First-principles data

Within PBE+rVV10L, alpha-NaFeO2-type LiInSe2 in R-3m is found to have a volume of 22 Å³ per atom.